First-principles data

Fr2Pu3O8(TeO3)2 (space group No. 2) by r2SCAN+U => 5p orbital population per Te atom (occupied states) 1.9, band center ε_5p − E_VBM of occupied Te states -4.10 eV, 2p orbital population per O atom (occupied states) 4.6, band center ε_2p − E_VBM of occupied O states -2.65 eV
Zr10GeBi6 (space group P-31m) by r2SCAN => 6s orbital population per Bi atom (occupied states) 1.6, occupied Bi 6s band centre relative to EF -12.02 eV, 6p orbital population per Bi atom (occupied states) 3.5, occupied Bi 6p band centre relative to EF -3.82 eV
Y2Pd12Sn7 intermetallic (space group No. 147) by r2SCAN => 4d orbital population per Y atom (occupied states) 2.0, occupied Y 4d band centre relative to EF -2.41 eV, 4d orbital population per Pd atom (occupied states) 9.4, occupied Pd 4d band centre relative to EF -3.31 eV, 5s orbital population per Sn atom (occupied states) 1.4, occupied Sn 5s band centre relative to EF -8.16 eV
Sr3Pd4Ga2 intermetallic (space group No. 12) by r2SCAN => 4d orbital population per Pd atom (occupied states) 9.5, occupied Pd 4d band centre relative to EF -3.08 eV, 4s orbital population per Ga atom (occupied states) 1.4, occupied Ga 4s band centre relative to EF -6.42 eV, 4p orbital population per Ga atom (occupied states) 2.5, occupied Ga 4p band centre relative to EF -2.50 eV